Calculated properties

AuBiOSe (space group P4/nmm), constrained to the AgBiOSe lattice / rVV10 (remark: without LO-TO splitting) / maximum zone-center phonon frequency (no LO-TO splitting): 376 1/cm